Calculated properties

K2MnCl4Br2 [I4/mmm], -1.2% biaxial strain in the (001) plane / DFT-PBEsol / cell volume per atom: 25.8 A^3/atom
trigonal Ga4B2As3Sb3 [P3m1, no. 156] / PET-OMat-S (machine-learned potential) (remark: without LO-TO splitting) / highest optical phonon frequency at Γ: 585 1/cm
cubic RuGaGe [F-43m, no. 216] / DFT-r2SCAN / formation energy: -0.07 eV per atom
rhombohedral Cs4BeAs2 [R-3m, no. 166] / PET-OMat-S+D3(BJ) (machine-learned potential) / single-crystal elastic constant C44: 5.07 GPa / ν_VRH: 0.287 / polycrystalline longitudinal sound velocity: 2.377 km s⁻¹ / transverse elastic wave velocity in the polycrystal: 1.299 km s⁻¹ / Debye temperature (elastic): 124.0 K
trigonal MgZn7S7Se [P3m1, no. 156] / GW (G0W0 from PBE) / calculated direct gap Eg,dir: 3.087 eV
SrRhAl6 [P4/mmm] / PET-MAD-S 1.6 (machine-learned potential) / isotropic shear modulus μ (Hill approximation): 48.32 GPa / polycrystalline Young's modulus (Hill): 119.7 GPa / single-crystal elastic constant C11: 146.8 GPa / single-crystal elastic constant C12: 30.59 GPa / single-crystal elastic constant C13: 51.25 GPa / single-crystal elastic constant C33: 126.5 GPa
In2BNP2 [Cm] / PET-OMat-S (machine-learned potential) / min. optical phonon freq. at Γ (imag. as negative): 79.55 1/cm
Sr2YAgSe4 [P2/m] / SevenNet-l3i5 (machine-learned potential) / Debye temperature (elastic): 217.7 K
rhombohedral Nb2W2O11 [R-3m, no. 166] / DFT-PBEsol / electron band mass: 0.64 m₀
orthorhombic LaY2C3O9F3 [Amm2, no. 38] / DFT-HSE06 / calculated E_gap: 6.58 eV
rhombohedral Ba2CaSi6 [R-3, no. 148] / DFT-PBEsol / polycrystalline longitudinal sound velocity: 5.375 km s⁻¹ / transverse elastic wave velocity in the polycrystal: 3.153 km s⁻¹ / Debye temperature (elastic): 363.4 K
BeMg3Te4 [I-42m] / DFT-r2SCAN / volumetric mass density: 4.006 g/cm³ / avg. NN distance rNN: 2.601 Å / lattice parameter along the a axis: 6.278 Å / length of lattice vector c: 12.46 Å / Te-site bond distance averaged over the first neighbor shell: 2.484 Å
rhombohedral Ca2BiSbO6 [R-3, no. 148] / r²SCAN+D3(BJ)-ATM / formation energy: -2.26 eV per atom
ScHOSe [P21/m] / MACE-MPA-0 (machine-learned potential) / bulk modulus: 68 GPa
tetragonal CsRb2KH4 [P4/mmm, no. 123], biaxially strained by -3% in the (001) plane / revTPSS / cell volume per atom: 26.5 A^3/atom
rhombohedral ZnSiSe3 [R-3, no. 148] / SCAN+rVV10 / electron band mass: 0.12 m₀
Bi2S3 [C2/c] / r²SCAN+D3(BJ) / formation energy: -0.46 eV per atom; vs measured: Bi2S3 (bismuthinite, Pnma): formation enthalpy = -143.1 kJ/mol
tetragonal SnSi3 [P-4m2, no. 115] / MS0 / cell volume per atom: 23.4 A^3/atom
Mg4Sn3GeSb8 [P1] / SOGGA / cell volume per atom: 33.3 A^3/atom
rhombohedral CsAuBr6 [R-3, no. 148] / PBEsol+D3(BJ) (remark: doubtful) / electron band mass: 1.65 m₀
trigonal InGa2PBi2 [P3m1, no. 156] / DFT-r2SCAN / electronic density of states near the Fermi level (within about 0.2 eV): 0.121 states/eV per atom
trigonal TiSn3S3Se5 [P3m1, no. 156] / r²SCAN+rVV10 / calculated E_gap: 0.57 eV
tetragonal YNi2Ga2C [P4/mmm, no. 123] / HISS (remark: without LO-TO splitting) / highest optical phonon frequency at Γ: 439 1/cm
monoclinic BeCu2BrCl3 [Cm, no. 8], biaxially strained by -1.6% in the (010) plane / RS-DDH / calculated E_gap: 4.88 eV